Simulation summary

[rev-vdW-DF2] Si7C (P3m1, #156), -1.6% uniaxial strain along [11-20] (remark: doubtful: it includes the strain energy of another functional's geometry): energy relative to the unstrained cell = 2.034 meV/atom